DFT results

Task: estimate the PBE result for hexagonal YHS [P63/mmc].
Answer: crystal density 4.44 g/cc, decomposition energy ΔE_d (compound minus competing phases) 15 meV atom⁻¹ and cohesive energy of the solid 4.72 eV/atom

Task: estimate the r2SCANh result for monoclinic titanium(IV) oxide (TiO2) [C2].
Answer: computed E_g 4.04 eV
Measurements on TiO2 (phase not stated) find a band gap of 3.1 eV (298 K).

Task: estimate the r2SCAN result for tetragonal Li7Zr2Tl3 [I4/mmm] (remark: the magnetic order is undecided).
Answer: magnetization M 0.00 μB/atom

Task: estimate the r2SCAN+U result for tetragonal Ba2CoRuO6 [I4/mmm].
Answer: formation energy per atom -2.10 eV/atom